Simulation summary

compound, symmetry, method, mean Bader basin volume (Mn) [Å³], mean Bader basin volume (Au) [Å³], mean Bader basin volume (N) [Å³]
AuMn₂N, P6₃/mmc, r2SCAN, 10.0, 20.9, 10.8